Computed values

We ran r2SCAN+rVV10 on a lone Pt adatom at a step of Cu(100) whose edge runs along a close-packed row (remark: this method missed its lab check on barriers) and found that its terrace migration energy for hopping, upper terrace is 1.024 eV, its hop barrier for an adatom attached at the step's foot, moving along the step is 0.513 eV, its E_hop for descent over the step (from the upper edge) is 1.591 eV, its Ehrlich-Schwoebel (ES) barrier, hopping mechanism, as descent saddle minus terrace saddle is 0.563 eV, its exchange barrier for interlayer transport down the step, measured from the upper-edge site is 0.580 eV and its additional step-edge barrier for exchange descent, taken as descent saddle energy minus terrace saddle energy is -0.447 eV.

We ran r2SCAN+rVV10 on a single Mo adatom at a close-packed step, with Si in every second site of its edge, of Mo(110) (remark: this method missed its lab check on barriers; the adatom is metastable, as it's lower once it enters or rearranges the surface; the slab's magnetism may be an artefact; the added element's arrangement is assumed) and found that its terrace migration energy for hopping, upper terrace is 0.623 eV, its hop barrier for an adatom attached at the step's foot, moving along the step is 0.740 eV, its E_hop for descent over the step (from the upper edge) is 1.609 eV, its Ehrlich-Schwoebel (ES) barrier, hopping mechanism, as descent saddle minus terrace saddle is 1.726 eV, its exchange barrier for interlayer transport down the step, measured from the upper-edge site is 0.722 eV and its additional step-edge barrier for exchange descent, taken as descent saddle energy minus terrace saddle energy is 0.839 eV.

We ran r2SCAN+rVV10 on a single ruthenium adatom at an A-type step, with its square microfacet, on Rh(111) (remark: this method missed its lab check on barriers; functionals disagree on its spin; the slab's magnetism may be an artefact) and found that its terrace migration energy for hopping, upper terrace is 0.181 eV, its hop barrier for an adatom attached at the step's foot, moving along the step is 0.675 eV, its E_hop for descent over the step (from the upper edge) is 0.605 eV, its Ehrlich-Schwoebel (ES) barrier, hopping mechanism, as descent saddle minus terrace saddle is 0.543 eV, its exchange barrier for interlayer transport down the step, measured from the upper-edge site is 0.237 eV and its additional step-edge barrier for exchange descent, taken as descent saddle energy minus terrace saddle energy is 0.175 eV.

When a single Ir adatom at an A step (with a square microfacet) of Ir(111) is calculated with r2SCAN+rVV10 (remark: this method missed its lab check on barriers), the terrace migration energy for hopping, upper terrace is 0.364 eV, the hop barrier for an adatom attached at the step's foot, moving along the step is 1.234 eV, the E_hop for descent over the step (from the upper edge) is 0.459 eV, the Ehrlich-Schwoebel (ES) barrier, hopping mechanism, as descent saddle minus terrace saddle is -0.241 eV, the exchange barrier for interlayer transport down the step, measured from the upper-edge site is 0.369 eV and the additional step-edge barrier for exchange descent, taken as descent saddle energy minus terrace saddle energy is -0.332 eV.

When a single Ru adatom at an A step (with a square microfacet), with Cu in every third site of its edge, of Ru(0001) is calculated with RPBE (remark: the same calculation in r2SCAN+rVV10 missed its lab check on barriers; the added element's arrangement is assumed), the terrace migration energy for hopping, upper terrace is 0.822 eV, the hop barrier for an adatom attached at the step's foot, moving along the step is 1.447 eV, the E_hop for descent over the step (from the upper edge) is 0.888 eV, the Ehrlich-Schwoebel (ES) barrier, hopping mechanism, as descent saddle minus terrace saddle is 0.418 eV, the exchange barrier for interlayer transport down the step, measured from the upper-edge site is 0.477 eV and the additional step-edge barrier for exchange descent, taken as descent saddle energy minus terrace saddle energy is 0.007 eV.

When a single silver adatom at an A-type step, with its square microfacet, on Co(0001) is calculated with RPBE (remark: the same calculation in r2SCAN+rVV10 missed its lab check on barriers), the terrace migration energy for hopping, upper terrace is 0.042 eV, the hop barrier for an adatom attached at the step's foot, moving along the step is 0.133 eV, the E_hop for descent over the step (from the upper edge) is 0.379 eV, the Ehrlich-Schwoebel (ES) barrier, hopping mechanism, as descent saddle minus terrace saddle is 0.313 eV, the exchange barrier for interlayer transport down the step, measured from the upper-edge site is 0.743 eV and the additional step-edge barrier for exchange descent, taken as descent saddle energy minus terrace saddle energy is 0.676 eV.